Computed values

[DSH] cubic BaSnO3 [Pm-3m], Mo substituting for Sn, 1 in 7: net spin moment of the cell = 2 μB
[PBEsol] ZnInAlTe4 [I-4, no. 82], Pb atom occupying an In lattice site, 1 in 8 (remark: doubtful: the moment doesn't fit the electron count, so bands are partly filled on this k-mesh): net spin moment of the cell = 0.749 μB, largest spin moment on one atom = 0.075 μB
[PBEsol] KNiRhCl6 [P312, no. 149], neutral Rh interstitial, 27-atom cell: net spin moment of the cell = 5 μB, largest spin moment on one atom = 1.402 μB
[WC] perovskite potassium tantalate, Ag atom occupying a Ta lattice site, 25% Ag (remark: doubtful: the moment doesn't fit the electron count, so bands are partly filled on this k-mesh): net spin moment of the cell = 0.712 μB, largest spin moment on one atom = 0.090 μB
[mBEEF] Li2YBiTe4 [P2/m, no. 10], neutral vacancy on the Y sublattice, 32-atom cell (remark: doubtful: the moment doesn't fit the electron count, so bands are partly filled on this k-mesh): net spin moment of the cell = 2.568 μB, largest spin moment on one atom = 0.257 μB
[optB88-vdW] beta-lutetium pyrosilicate, Re atom occupying a Si lattice site, 1 in 6: net spin moment of the cell = 1 μB, largest spin moment on one atom = 0.777 μB
[r2SCAN+D3(BJ)] Ruddlesden-Popper strontium orthotitanate [I4/mmm, no. 139], Lu atom occupying a Sr lattice site, 1 in 10 (remark: doubtful): net spin moment of the cell = 0.111 μB, largest spin moment on one atom = 0.017 μB
[HSE06] Ac2SiBr2, neutral Si antisite on the Br site in a sheet, 35-atom cell (remark: doubtful): net spin moment of the cell = 1 μB
[LDA] gamma-lead tetragermanate, In atom occupying a Ge lattice site (site 3 of 3), 1 in 8 (remark: doubtful): net spin moment of the cell = 0.457 μB, largest spin moment on one atom = 0.089 μB
[HLE17] LiAgAl2Se4 [I-42m, no. 121], neutral vacancy on the Al sublattice, 40-atom cell: net spin moment of the cell = 3 μB, largest spin moment on one atom = 0.308 μB
[PBEsol] LuSi2NbO8 [I-4], neutral Si vacancy (site 1 of 2), 60-atom cell: net spin moment of the cell = 4 μB, largest spin moment on one atom = 0.582 μB
[PBEsol] ilmenite-type CuVO3 [R-3, no. 148], In atom occupying a Cu lattice site, 1 in 8: net spin moment of the cell = 1.999 μB, largest spin moment on one atom = 0.706 μB